Simulation summary

When Al11InSb12 [Cm] is calculated with GGA-PBEsol, the mean nearest-neighbour (NN) distance of indium for a coordination number of 8 is 3.044 Å and the mean nearest-neighbour (NN) distance of aluminum for a coordination number of 8 is 3.012 Å. When Sc4Rh8Zn2InGe [C2/m] is calculated with r²SCAN, the mean nearest-neighbour (NN) distance of indium for a coordination number of 8 is 2.746 Å and the mean nearest-neighbour (NN) distance of germanium for a coordination number of 8 is 2.655 Å.